Simulation summary

aluminum diffusion along the Σ11 (113)[1-10] symmetric tilt grain boundary in face-centered cubic iridium by RPBE (remark: the same calculation in r2SCAN missed its lab check) => E_segr vs the solute in its ground-state site in bulk Ir (<0 = bound) -0.20 eV
single interstitial Mo atom in a-ZnSnO3, q = +5 e, averaged over the simulation cells by DD-PBE0 on r²SCAN geometries (remark: not checked against measurements; a learned potential made the glass; charge or spin leaves the guest in some cells; an electronic state is unsure; a saddle is unconfirmed; a lower path may be missing) => overall barrier to travel 10 Å from the most stable position 8.02 eV
polar orthorhombic (Pca21) HfO2 with Mg on 6.25% of the cation sites and Mo on 6.25% of the cation sites, unstressed, disorder represented by a single Hf28Mg2Mo2O64 quasirandom cell by r2SCAN (remark: not checked against measurements) => a-axis length 5.246 angstrom, b-axis lattice constant 5.009 angstrom, c 5.049 angstrom
F-substituted a-HfO2 that started with 6.7 OH per nm², with 1.7 F per nm² replacing OH, recoil ejection of HfF from the surface, HfF with 5 Hf-O bonds to the surface given 17.91 eV of translational energy straight out along the normal, its Hf starting 3.22 Å under the highest atom, single run in a 1.19 nm² cell at 0 K by r²SCAN molecular dynamics (remark: may be off, as the trajectory didn't conserve energy well; a learned potential made the glass) => PE gain (t = 133.3 fs) 12.80 eV, PE gain (t = 164.43 fs) 13.48 eV, PE gain (t = 198.84 fs) 13.21 eV, PE gain (t = 236.04 fs) 13.17 eV, PE gain (t = 272.04 fs) 12.87 eV, PE gain (t = 305.04 fs) 12.66 eV
SiO2 on strained Si0.75Ge0.25(001) lattice-matched in plane to Si, Si atom (bonded to 3 Si at 2.35 to 2.43 Å; 2.0 Å from the defect's centre; 6.6 Å into the Si0.75Ge0.25 from the interface) at a Ge vacancy (charge -1; spin moment 1 μB; 7.7 Å into the Si0.75Ge0.25 from the interface) in a stack by PBEsol ΔSCF on HSE06 geometries (remark: atoms' shifts narrowly missed their lab check; one small model of the interface; the alloy is an ordered stand-in; the mean of any spin-split line; the frozen core made Si's shifts 12% too large in test molecules) => defect-induced shift in the Si 2p binding energy of the same atom -0.54 eV
surface reaction cyclo[C(CH3)(SiCl2)CHCHCHCH]* -> cyclo[C(CH3)(SiCl)CHCHCHCH]* + Cl* on Si-terminated ZrSi2(021) (cell setting with c < a < b) by harmonic transition-state theory on r²SCAN+rVV10//rev-vdW-DF2 (remark: the same calculation in rev-vdW-DF2 missed its lab check on barriers) => lg(k_fwd/s⁻¹) at 200 °C 7.0, lg(k_fwd/s⁻¹) at 300 °C 7.9, lg(k_fwd/s⁻¹) at 400 °C 8.6, log₁₀(k_−1/s⁻¹), reverse step, per site with θ = 1 for each reacting adsorbate, T = 300 °C 2.9
amorphous In-Ga-Zn-O (In:Ga:Zn = 1:1:4), O atom (bonded to 1 In, 1 Ga and 2 Zn; 3.43 Å from the defect) at an O vacancy (charge +2; the missing O was bonded to 4 Zn; nearest metals Zn at 1.9 Å, Zn at 2.0 Å, Zn at 2.2 Å, Zn at 2.5 Å and Zn at 3.4 Å) by r2SCAN (remark: such values missed their lab check; a learned potential made the glass; includes a lasting rearrangement of the glass) => NQCC C_Q for ¹⁷O 2.35 MHz, quadrupole asymmetry parameter η 0.87
ruthenium metal (space group No. 194), substitutional-interstitial Mo-C pair (Mo on the Ru site), supercell with 96 lattice sites by RPBE on rescaled r²SCAN geometries (remark: not checked against measurements) => binding energy of the lowest-energy configuration found (positive = attractive) 0.191 eV